Calculated properties

| Formula | Symmetry | System | Theory | Remark | Compressive Cauchy stress at a compressive strain of 8% [GPa] | Compressive Cauchy stress at a compressive strain of 10% [GPa] | Compressive Cauchy stress at a compressive strain of 12% [GPa] | Compressive Cauchy stress at a compressive strain of 14% [GPa] | Compressive Cauchy stress at a compressive strain of 16% [GPa] | Compressive Cauchy stress at a compressive strain of 18% [GPa] |
|---|---|---|---|---|---|---|---|---|---|---|
| CoAl (cobalt monoaluminide) | Pm-3m, cubic | compressive loading in the [100] direction, uniaxial stress state | RPBE | past the first instability in r2SCAN | 24.9 | 33.9 | 44.0 | 55.5 | 67.9 | 79.8 |